DFT results

Compound & Symmetry & System & Method & Remark & Substitution energy [eV] \\
\hline
LaScIn & P4/nmm, no. 129 & substitutional Zn on the In site, 1 in every 8 substituted & SOGGA & doubtful: it includes the strain energy of another functional's geometry & 0.69 \\